| Formula | Space group | Case | Functional | Substitution energy [eV] |
|---|---|---|---|---|
| ScCo<sub>2</sub>ZnGe<sub>2</sub> (scandium cobalt zinc germanide) | P-3m1 | Ni on the Co site, 1 out of 12 | PBEsol | -0.16 |
| Ca<sub>6</sub>Sn<sub>2</sub>NF | I4/mmm | As on the Sn site, 1 out of 6 | r2SCAN | 0.04 |